Computed values

* Ba2SrCu3As3 [R32], R32 order with 42% unlike pairs: PET-OMat-S (machine-learned potential) ΔE relative to the R32 ordered structure (67% unlike pairs) -3.578 meV atom⁻¹